First-principles data

With PBE+U, we obtain for the (0 1 0) face of thallium metavanadate (TlVO<sub>3</sub>) (Pbcm) (film thickness 21.9 Å) a calculated minimum vertical band gap of 2.879 eV.
Calculations on SrIr<sub>2</sub> (I4<sub>1</sub>/amd) (at a (001) biaxial strain of -1%) with WC yield a density of states within about 0.4 eV of the Fermi energy of 0.952 states/eV per atom.